First-principles data

formula & system & functional & In-P Wiberg bond order (bond to the leaving group) & intrinsic atomic orbital charge on the central In [e] & intrinsic atomic orbital charge on the leaving P [e] \\
\hline
the second intermediate in the aqueous oxidation of the In-P bond of In(OH)2(H2O)-PH2 (a cluster model of InP) by Br2 & 3 further explicit waters, etchant at 1 mol/L, multistep oxidation; at this point: with the bond whole and no new group other than water on the metal after the oxidant has split & ωB97M-V/SMD//B3LYP-D4 & 0.35 & 1.47 & 0.33 \\